Simulation summary

Task: estimate the HSE06 result for C_i in cubic diamond (carbon) (charge +1, spin 1/2, about D2 symmetry, nucleus: C with 3 C at 1.28 to 1.41 Å, part of the defect and with the most spin, mean of 2 alike).
Answer: carbon-13 contact hyperfine coupling 34.4 MHz, b(¹³C) (where A∥ = a + 2b) 43.4 MHz, site spin magnetisation (Voronoi-cell integration) 0.350 electrons, site-projected net spin of s character (PAW sphere) 0.012 electrons and p contribution to the site's PAW-sphere spin magnetisation 0.221 electrons

Q: What does r2SCAN on HSE06 geometries give for Cr on Si's site in 4H-SiC (P63mc) (4H polytype, charge -2, spin 2, on the quasi-cubic site of Si, about C3v symmetry, nucleus: C with 3 Si at 1.81 to 1.83 Å and 1 Cr at 2.07 Å, 2.07 Å from the atom with the most spin, mean of 3 alike) (remark: in a test radical the isotropic part was over 25% off the all-electron value)?
A: The carbon-13 contact hyperfine coupling is -8.07 MHz and the b(¹³C) (where A∥ = a + 2b) is -0.76 MHz.

Q: What does PBEsol on HSE06 geometries give for a nearest-neighbor Au_Si–C_i pair in c-elemental silicon (charge 0, spin 3/2, about Cs symmetry, nucleus: C with 3 Si at 1.81 to 1.83 Å, part of the defect and with the most spin) (remark: a state with opposed spins is lower; the ground state is unsure; not a gapped ground state in this method)?
A: The carbon-13 contact hyperfine coupling is 11.5 MHz, the b(¹³C) (where A∥ = a + 2b) is 12.1 MHz and the site spin magnetisation (Voronoi-cell integration) is 0.441 electrons.

Q: What does HSE06 give for a nearest-neighbor C_Si–P_Si pair in α-quartz silicon dioxide (P3221, no. 154) (charge 0, spin 1/2, about C1 symmetry, nucleus: C with 3 O at 1.35 to 1.37 Å, part of the defect and with the most spin) (remark: this charge is never the stable one)?
A: The carbon-13 contact hyperfine coupling is 482 MHz, the b(¹³C) (where A∥ = a + 2b) is 71.8 MHz, the site spin magnetisation (Voronoi-cell integration) is 0.660 electrons, the site-projected net spin of s character (PAW sphere) is 0.073 electrons and the p contribution to the site's PAW-sphere spin magnetisation is 0.351 electrons.

Task: estimate the DD-PBE0 on HSE06 geometries result for C_O in baddeleyite (zirconium oxide) (charge -1, spin 1/2, on the O site with 4 Zr at a mean 2.21 Å, about C1 symmetry, nucleus: C with 4 Zr at 2.17 to 2.28 Å, part of the defect and with the most spin) (remark: this charge is never the stable one).
Answer: carbon-13 contact hyperfine coupling 21.3 MHz, b(¹³C) (where A∥ = a + 2b) 57.9 MHz and site spin magnetisation (Voronoi-cell integration) 0.689 electrons

Task: estimate the DD-PBE0 on HSE06 geometries result for C on O's site in beta-Ga2O3 (C2/m) (charge +3, spin 1/2, on the O site with 3 Ga at a mean 1.91 Å, about C1 symmetry, nucleus: C with 2 O at 1.37 to 1.40 Å and 1 Ga at 2.01 Å, part of the defect and with the most spin) (remark: this charge is never the stable one).
Answer: carbon-13 contact hyperfine coupling 127 MHz, b(¹³C) (where A∥ = a + 2b) 69.6 MHz and site spin magnetisation (Voronoi-cell integration) 0.652 electrons

Q: What does HSE06 give for Al on Si's site next to C on N's site in β-Si3N4 (P63/m) (charge +1, spin 1/2, on the N site with 3 Si at a mean 1.73 Å, about C1 symmetry, nucleus: C with 1 N at 1.54 Å, 2 Si at 1.93 Å and 1 Al at 2.26 Å, part of the defect and with the most spin)?
A: The carbon-13 contact hyperfine coupling is 68.3 MHz, the b(¹³C) (where A∥ = a + 2b) is 59.7 MHz, the site spin magnetisation (Voronoi-cell integration) is 0.601 electrons, the site-projected net spin of s character (PAW sphere) is 0.021 electrons and the p contribution to the site's PAW-sphere spin magnetisation is 0.327 electrons.